First-principles data

formula, space group, case, method, remark, static k value, lab value
CdB2SiO6, "R-3, no. 148", in the CdB2GeO6 lattice, PBEsol, -, 11, -
GaPS2Se2, "C2, no. 5", -, r2SCAN+D3(BJ), -, 9, -
CsRbNa2ZrTiO6, "Amm2, no. 38", -, PBEsol, -, 10, -
Cs2BiOF5, I4mm, on the lattice of Cs2SbOF5, r²SCAN, -, 5, -
InAl4P4As, "R3m, no. 160", under uniaxial strain of +2% in the [1-100] direction, r²SCAN, -, 10, -
CuBC4N4, "P-43m, no. 215", -, r²SCAN, -, 3, -
KNa2VO4, I-42m, -, LDA+U, -, 7, -
BaClBr, "P4/nmm, no. 129", -, PBEsol, -, 8, -
rubidium beryllium chloride RbBeCl3, "Cmc2_1, no. 36", under uniaxial strain of +2.4% in the [001] direction, r²SCAN, -, 5, -
calcium cadmium tin phosphide CaCdSn2P4, "I-4, no. 82", -, PBEsol, doubtful, 14, -
AgBC4N4, "P-43m, no. 215", under uniaxial strain of -1% in the [001] direction, PBEsol, -, 3, -
scandium indium aluminum nitride ScIn2AlN4, "R-3m, no. 166", -, PBEsol, -, 38, -
cadmium hafnium oxide CdHfO3, "R-3, no. 148", -, r²SCAN, -, 15, -
copper cadmium chloride Cu2CdCl4, "P-42m, no. 111", -, PBEsol, doubtful, 8, -
sodium rhodium sulfide NaRhS2, "P-3m1, no. 164", under uniaxial strain of -1% in the [11-20] direction, PBEsol, doubtful, 14, -
RbIO3, "R3m, no. 160", in the KIO3 lattice, PBEsol, -, 9, -
brownmillerite-type Sr2In2O5, -, under uniaxial strain of +1% in the [001] direction, PBEsol, doubtful, 14, -
zinc sulfide ZnS, "P3m1, no. 156", "+2.4% (0001) biaxial strain, out-of-plane dimension fixed", r²SCAN, -, 9, "unstrained ZnS (phase not stated): static permittivity = 8 (impurity-activated phosphor, unexcited, approximate value)"
gallium oxide Ga2O3, "Pbcn, no. 60", "+2% (100) biaxial strain, out-of-plane dimension fixed", PBEsol, -, 19, "unstrained Ga2O3 (β, monoclinic, C2/m): static permittivity = 10"
Ba3WO6, C2/m, -, r²SCAN, -, 28, -
NaAlO2, I-42d, on the lattice of NaGaO2, r²SCAN, -, 9, -
rubidium silver gold sulfide RbAg2AuS2, "C2/m, no. 12", (010) in-plane biaxial strain of +0.8%, r²SCAN, -, 8, -
calcium aluminum gallium arsenide Ca6AlGa3As8, "P1, no. 1", -, r²SCAN, doubtful, 20, -
K2HgSnSSe3, "Cm, no. 8", -, r²SCAN, doubtful, 12, -
SrZn2PbTeSe3, "Pm, no. 6", -, PBEsol, -, 15, -
ZnHfS2O, "Cc, no. 9", -, r2SCAN+D3(BJ)-ATM, -, 30, -
K2Ag2TiS4, C222, -, PBEsol, -, 12, -
PbMg4SeTe4, I4/mmm, -, r²SCAN, doubtful, 37, -
Zn2Si2P2SbAs, "P1, no. 1", -, r²SCAN, doubtful, 13, -
BeZn3S4, P-43m, -, r2SCAN+D4, -, 8, -
lanthanum gallium fluoride LaGaF6, "R-3, no. 148", -, r²SCAN, doubtful: the cell's symmetry or starting geometry may have kept it from a lower structure, 6, -
barium cadmium oxide Ba2CdO3, "C2/c, no. 15", in the Ba2ZnO3 lattice, r²SCAN, -, 18, -